First-principles data

Task: estimate the hybrid DFT (HSE06) result for a CaPdAs2(001) slab (space group Cmcm) (9.3 Å thick film).
Answer: calculated energy band gap 0.00 eV

Q: What does DFT (PBEsol) give for a Cs2TcBr4I2(100) slab (space group I4/mmm) (7.8 Å thick film)?
A: The work function Φ is 5.33 eV.

Task: estimate the revTPSS result for As(Rh)× (12-fold site) in SrRh6GeAs3 (space group P-6m2) (33-site supercell, all Δμ = 0 relative to the elemental phases) (remark: doubtful: it includes the strain energy of another functional's geometry).
Answer: formation energy E_f 1.93 eV

Task: estimate the HISS result for AuAlSeS (space group Cm).
Answer: cell volume per atom 20.9 Å3/atom

Task: estimate the MACE-MPA-0 (machine-learned potential) result for the (010) surface of Au2Ag7Ga2 (space group C2/m) (8.0 Å film).
Answer: γ_surf 0.84 J m⁻²

Task: estimate the DFT-LDA result for V(W)× (site 1 of 2) in TiNbW2N4 (space group Pmm2) (calculated in a cell of 32 atoms).
Answer: DOS within ~0.4 eV of E_F 0.323 states/eV per atom

Task: estimate the vdW-DF-C09 result for a Hf2Sn(001) slab (space group I4/mmm) (19.2 Å thick film) (remark: doubtful: it includes the strain energy of another functional's geometry).
Answer: γ_surf 3.00 J m⁻²

Q: What does hybrid DFT (HSE06) give for KCuS (space group Cmcm)?
A: The calculated energy band gap is 1.65 eV.

Q: What does optB88-vdW give for Co2Al (space group Cmmm)?
A: The DOS within ~0.2 eV of E_F is 0.989 states/eV per atom, the spin polarisation near the Fermi level is -46.96 % and the maximum site-projected spin moment is 1.613 μB.

Q: What does hybrid DFT (HSE06) give for a LaCuO3(010) slab (space group Ama2) (12.7 Å thick film)?
A: The E_vac − E_VBM is 5.66 eV.

Q: What does SCAN+rVV10 give for K2PtSb2 (space group Cmcm)?
A: The m_e* is 0.18 m_e.

Task: estimate the DFT (PBEsol) result for Co7PdMn4Ga4 (space group Amm2) (middle impurity pair).
Answer: DOS within ~0.4 eV of E_F 0.591 states/eV per atom, spin polarisation near the Fermi level 54.93 %, net spin magnetic moment per cell 34.48 μB, maximum site-projected spin moment 2.907 μB and E_int of the pair (< 0 for attraction) -0.035 eV

Q: What does DFT-LDA give for Al(i)× in Ga3Al3As4Sb2 (space group Pmm2) (24-site supercell, all Δμ = 0 relative to the elemental phases) (remark: doubtful: it includes the strain energy of another functional's geometry)?
A: The formation energy E_f is 2.12 eV.

Task: estimate the DFT (r2SCAN) result for a Sc5Zn4Al(101) slab (space group P4/mmm) (13.0 Å thick film).
Answer: γ_surf 1.64 J m⁻²

Task: estimate the optB88-vdW result for D022 titanium trialuminide.
Answer: DOS within ~0.4 eV of E_F 0.460 states/eV per atom

Task: estimate the DFT (PBEsol) result for a NbVC(010) slab (space group C2/m) (6.0 Å thick film).
Answer: γ_surf 3.30 J m⁻²

Task: estimate the DFT (r2SCAN) result for HfPo (space group P6_3/mmc).
Answer: DOS within ~0.4 eV of E_F 0.407 states/eV per atom

Task: estimate the hybrid DFT (HSE06) result for the (010) surface of Ca2LaIr (space group Pnma) (14.4 Å film) (remark: doubtful: it includes the strain energy of another functional's geometry).
Answer: γ_surf 0.53 J m⁻²

Q: What does DFT (r2SCAN) give for a (001) film of Mg3PdIn (about 9 Å thick (on the ordered crystal's own axes), with Sn for the outermost In) (remark: doubtful)?
A: The DOS within ~0.2 eV of E_F is 0.272 states/eV per atom.

Task: estimate the r2SCAN+rVV10 result for Sb(Te) (site 3 of 4) in Mo3VTe8 (space group P-6m2) (1-in-24 replacement) (remark: doubtful: the moment doesn't fit the electron count, so bands are partly filled on this k-mesh).
Answer: net spin magnetic moment per cell 2.878 μB and maximum site-projected spin moment 1.240 μB

Q: What does DFT (r2SCAN) give for Ga(Zn)× in Mg6ZnGa (space group C2/m) (calculated in a cell of 32 atoms)?
A: The average outward displacement of the defect's nearest neighbors is 0.023 Å and the greatest distance moved by any host atom is 0.027 Å.

Q: What does DFT-LDA give for a PtAg2(10-11) slab (space group P-3m1) (4.6 Å thick film)?
A: The work function Φ is 5.26 eV.

Q: What does hybrid DFT (HSE06) give for an Y2IrNi(110) slab (space group Fm-3m) (7.1 Å thick film)?
A: The work function Φ is 3.37 eV.

Q: What does DFT (PBEsol) give for Pt(Hf)× (site 1 of 2) in a sheet of Hf3PtS8 (calculated in a cell of 36 atoms)?
A: The EA is 4.99 eV.